Compound & Space group & System & Functional & Lowest q = 0 optical phonon frequency ν_opt (minus sign if imaginary) [cm^-1] \\
\hline
SnGe2O6 & C2/c & +0.5% biaxial strain in the (001) plane & rigid-ion Morse (force field) & 108.3 \\